First-principles data

According to r2SCAN+rVV10, the etch step *GaF + HF(g) → *GaF-F + H (on 1 N) (HF splitting its H-F bond) on GaN(0001), with three F for every four top Ga atoms (at one NGa₄ unit with initial-state N–Ga distances of 1.95, 1.95, 1.95 and 1.97 Å, lateral cell area 1.05 nm²) (remark: the polar slab has an unscreened field) has a new Ga–F bond length in the product of 1.78 angstrom.